Simulation summary

Q: What does r²SCAN give for a Ga atom (with a share of the trapped electrons; neighbours O at 1.90, 1.91, 1.93 and 2.21 Å; nearest metal Ga at 2.48 Å; 1.76 Å from the defect) at an O vacancy with one H 2.6 Å away (charge -1; as H on metal; the missing O was bonded to 4 Ga; the metals nearest to the vacant site are Ga at 1.5 Å, Ga at 1.8 Å, Ga at 2.3 Å, Ga at 2.3 Å and Ga at 3.3 Å) in amorphous Ga$_2$O$_3$ (remark: such values missed their lab check; a learned potential made the glass; metals trap two of the electrons)?
A: The quadrupole coupling C_Q of ⁷¹Ga is -19.9 MHz and the field-gradient asymmetry η is 0.13.

Q: What does HSE06 on r2SCAN geometries give for a Ga atom (bonded to 5 O at 1.86 to 2.20 Å) in amorphous In-Ga-Zn oxide (In:Ga:Zn = 3:2:1) (defect-free, quenched sample 8) (remark: such values missed their lab check; a learned potential made the glass; the sign means little, as η is near 1)?
A: The quadrupole coupling C_Q of ⁷¹Ga is -3.3 MHz.

Task: estimate the r²SCAN result for a Ga atom (bonded to 5 O at 1.85 to 2.07 Å) in a-GaZnO (Ga:Zn = 2:1) (pristine, quenched model 3) (remark: such values missed their lab check; a learned potential made the glass).
Answer: quadrupole coupling C_Q of ⁷¹Ga 19.3 MHz and field-gradient asymmetry η 0.37

Q: What does LAK on r2SCAN geometries give for a Ga atom (bonded to 4 O; 3.16 Å from the defect) at interstitial H (charge +1; as a hydroxyl; nearest metals Ga at 2.4 Å, Zn at 2.5 Å, Ga at 3.2 Å, Ga at 3.3 Å and In at 3.4 Å) in melt-quenched amorphous InGaZnO$_4$ (quench rate 270 K/ps) (remark: such values missed their lab check; a learned potential made the glass; the sign means little, as η is near 1)?
A: The quadrupole coupling C_Q of ⁷¹Ga is -9.5 MHz.

Q: What does HSE06 on r2SCAN geometries give for a Ga atom (bonded to 4 O; 2.70 Å from the defect) at interstitial H (charge +1; as a hydroxyl; nearest metals Ga at 2.3 Å, Ga at 2.4 Å, Ga at 2.7 Å, Ga at 2.9 Å and Ga at 3.0 Å) in amorphous Ga-Zn oxide (Ga:Zn = 5:1) (remark: such values missed their lab check; a learned potential made the glass; the sign means little, as η is near 1)?
A: The quadrupole coupling C_Q of ⁷¹Ga is 12.8 MHz.

Task: estimate the LAK on r2SCAN geometries result for a Ga atom (bonded to 5 O; to 4 O without the defect; 3.68 Å from the defect) at an O vacancy holding one H (charge +1; as H on metal; the missing O was bonded to 3 Ga; nearest metals Ga at 1.8 Å, Ga at 2.0 Å, Ga at 2.1 Å, Ga at 3.1 Å and Ga at 3.6 Å) in amorphous In-Ga oxide (In:Ga = 1:5) (remark: such values missed their lab check; a learned potential made the glass).
Answer: quadrupole coupling C_Q of ⁷¹Ga 29.0 MHz

Task: estimate the r²SCAN result for a Ga atom (bonded to 5 O at 1.86 to 2.03 Å) in amorphous InGaZnO_x (In/Ga/Zn molar ratio 1/4/1) (pristine, quenched model 3) (remark: such values missed their lab check; a learned potential made the glass; the sign means little, as η is near 1).
Answer: quadrupole coupling C_Q of ⁷¹Ga -8.9 MHz and field-gradient asymmetry η 0.92

Q: What does r²SCAN give for a Ga atom (bonded to 5 O at 1.88 to 2.02 Å) (the lower in coupling of 2 such) in a-InGaO (In:Ga = 1:2) (pristine, quenched model 5) (remark: such values missed their lab check; a learned potential made the glass)?
A: The quadrupole coupling C_Q of ⁷¹Ga is -10.8 MHz and the field-gradient asymmetry η is 0.76.

Task: estimate the LAK on r2SCAN geometries result for a Ga atom (bonded to 4 O; 3.91 Å from the defect) at an O vacancy holding one H (charge -1; as H on metal; the missing O was bonded to 4 In; nearest metals In at 2.0 Å, In at 2.1 Å, In at 2.3 Å, In at 2.4 Å and In at 3.8 Å) in a-InGaO (In:Ga = 1:1) (remark: such values missed their lab check; a learned potential made the glass; it may ionize in a larger cell; metals trap two of the electrons, and in HSE06 such forms are almost never as stable as charge +1).
Answer: quadrupole coupling C_Q of ⁷¹Ga -9.3 MHz

Q: What does LAK on r2SCAN geometries give for a Ga atom (bonded to 4 O; 3.94 Å from the defect) at an O vacancy holding one H (charge -1; as H on metal; the missing O was bonded to 1 In, 1 Ga and 1 Zn; nearest metals Ga at 1.8 Å, Zn at 2.1 Å, In at 2.6 Å, Zn at 3.0 Å and Ga at 3.2 Å) in amorphous InGaZnO_x (In/Ga/Zn molar ratio 1/2/1) (remark: such values missed their lab check; a learned potential made the glass; it may ionize in a larger cell; metals trap two of the electrons, and in HSE06 such forms are almost never as stable as charge +1)?
A: The quadrupole coupling C_Q of ⁷¹Ga is 19.3 MHz.

Task: estimate the HSE06 on r2SCAN geometries result for a Ga atom (bonded to 5 O; 2.73 Å from the defect) at interstitial H (charge +1; as a hydroxyl; nearest metals Ga at 2.4 Å, Zn at 2.5 Å, Zn at 2.5 Å, Zn at 2.7 Å and Zn at 2.7 Å) in amorphous Ga-Zn oxide (Ga:Zn = 1:2) (remark: such values missed their lab check; a learned potential made the glass; includes a lasting rearrangement of the glass).
Answer: quadrupole coupling C_Q of ⁷¹Ga 17.5 MHz

Task: estimate the r²SCAN result for a Ga atom (with a share of the trapped electrons; neighbours O at 1.92, 1.94 and 2.04 Å; nearest metal In at 2.76 Å; 1.43 Å from the defect) at an O vacancy with one H 2.8 Å away (charge -1; as H on metal; the missing O was bonded to 3 In and 1 Ga; the metals nearest to the vacant site are Ga at 1.4 Å, In at 2.0 Å, In at 2.5 Å, In at 3.6 Å and Ga at 3.9 Å) in amorphous In-Ga-Zn oxide (In:Ga:Zn = 3:1:1) (remark: such values missed their lab check; a learned potential made the glass; metals trap two of the electrons, and in HSE06 such forms are almost never as stable as charge +1; the sign means little, as η is near 1).
Answer: quadrupole coupling C_Q of ⁷¹Ga 23.9 MHz and field-gradient asymmetry η 0.86

Task: estimate the LAK on r2SCAN geometries result for a Ga atom (with a share of the trapped electrons; neighbours O at 1.84, 1.86 and 1.94 Å; nearest metal Zn at 2.65 Å; 1.41 Å from the defect) at an O vacancy (charge 0; the missing O was bonded to 1 In, 1 Ga and 2 Zn; nearest metals Ga at 1.4 Å, Zn at 1.6 Å, Zn at 1.7 Å, In at 2.7 Å and Zn at 3.3 Å) in amorphous InGaZnO_x (In/Ga/Zn molar ratio 5/1/6) (remark: such values missed their lab check; a learned potential made the glass).
Answer: quadrupole coupling C_Q of ⁷¹Ga 11.9 MHz and field-gradient asymmetry η 0.61

Task: estimate the r²SCAN result for a Ga atom (bonded to 5 O; 2.64 Å from the defect) at interstitial H (charge -1; as a hydroxyl; nearest metals In at 2.3 Å, Ga at 2.5 Å, Ga at 2.6 Å, Ga at 2.7 Å and Zn at 3.0 Å) in amorphous InGaZnO_x (In/Ga/Zn molar ratio 2/3/1) (remark: such values missed their lab check; a learned potential made the glass; metals trap two of the electrons, and in HSE06 such forms are almost never as stable as charge +1; includes a lasting rearrangement of the glass).
Answer: quadrupole coupling C_Q of ⁷¹Ga -15.9 MHz and field-gradient asymmetry η 0.52

Q: What does HSE06 on r2SCAN geometries give for a Ga atom (bonded to 4 O; to 5 O without the defect; 3.39 Å from the defect) at an O vacancy holding one H (charge -1; as H on metal; the missing O was bonded to 1 In and 2 Ga; nearest metals In at 1.5 Å, Ga at 2.1 Å, Ga at 2.1 Å, In at 3.2 Å and Ga at 3.4 Å) in a-InGaO (In:Ga = 2:1) (remark: such values missed their lab check; a learned potential made the glass; the structure isn't a minimum in HSE06; it may ionize in a larger cell; metals trap two of the electrons, and in HSE06 such forms are almost never as stable as charge +1)?
A: The quadrupole coupling C_Q of ⁷¹Ga is -18.2 MHz.

Task: estimate the r²SCAN result for a Ga atom (bonded to 4 O; 3.61 Å from the defect) at interstitial H (charge -1; as a hydroxyl; nearest metals In at 2.6 Å, In at 2.6 Å, Zn at 2.8 Å, In at 2.9 Å and Zn at 3.1 Å) in amorphous InGaZnO_x (In/Ga/Zn molar ratio 2/1/2) (remark: such values missed their lab check; a learned potential made the glass; it may ionize in a larger cell; metals trap two of the electrons, and in HSE06 such forms are almost never as stable as charge +1).
Answer: quadrupole coupling C_Q of ⁷¹Ga 29.6 MHz and field-gradient asymmetry η 0.49